1. ZrHfPt in P4/nmm, No. 129: AM05 mean atomic volume 19 Å^3/atom
2. PtAg5 in P-6m2: DFT-PBEsol N(E) within ~0.2 eV of EF 0.328 states/eV per atom, VRH shear modulus G 46.87 GPa, VRH Young's modulus 126.7 GPa, elastic constant C11 225.1 GPa, elastic constant C12 122.6 GPa, elastic constant C13 86.67 GPa